| Formula | Space group | Case | Method | Remark | Result |
|---|---|---|---|---|---|
| MnFe₄Ni₅ | P4/m, No. 83 | (101) facet, 8.9 Å slab | r2SCAN meta-GGA | - | mean distance to the closest neighbouring atom 2.405 Å; film thickness (nucleus to nucleus) 8.063 Å; shortest interatomic distance 2.301 Å |
| InGa₂AsSb₂ | Imm2, No. 44 | - | r2SCAN meta-GGA | - | heat of formation -0.3 eV per atom |
| SnTeS₄ | P2/m, No. 10 | freestanding sheet, 4-layer | HSE12s | - | calculated min. direct gap 1.547 eV |
| BaPt₂Al₂ | Cmme, No. 67 | Hg_Al (4-fold site), 1/12 substitution | r2SCAN meta-GGA | - | ΔE_sub 0.9 eV |
| Fe3CoPtNi3 | Fmmm | - | MS1 | - | DOS near E_F (about ±0.4 eV) 0.622 states/eV per atom; spin polarization ratio near the Fermi energy -47.91 %; highest spin moment of any atom 2.999 μ_B |
| SrSnS₂ | P2₁/m, No. 11 | - | DFT-LDA | - | calculated min. direct gap 0.549 eV |
| Ca3CoIn3Sn2 | P-62m | neutral Ca vacancy, 27-atom cell, from the pure elements | r2SCAN+rVV10 | doubtful: it includes the strain energy of another functional's geometry | E_form 1.9 eV |
| SrScCuTe₃ | P2₁/m, No. 11 | (010) facet, 10.5 Å slab | HSE06 hybrid DFT | - | mean distance to the closest neighbouring atom 2.777 Å; film thickness (nucleus to nucleus) 9.888 Å; shortest interatomic distance 2.537 Å |